First-principles data

## TiO2:Sc (rutile, 2 Sc_Ti + 1 V_O in 8 f.u.), lowest-energy configuration found, (101) film coherently strained to IrO2, space group P1
LDA results
remark: not checked against measurements; the film keeps a shear from its dopants' order
strain imposed on the film's plane through the basal lattice constant (positive if tensile): -3.40 %
strain imposed on the film's plane through lattice constant c (positive if tensile): 3.85 %

## TiO2:Ga (rutile, 2 Ga_Ti + 1 V_O in 8 f.u.), lowest-energy configuration found, (110) film coherently strained to MoO2, space group P1
r2SCAN+rVV10 results
remark: not checked against measurements; for one orientation of the dopants; the film keeps a shear from its dopants' order
strain imposed on the film's plane through the basal lattice constant (positive if tensile): 5.84 %
strain imposed on the film's plane through lattice constant c (positive if tensile): -6.49 %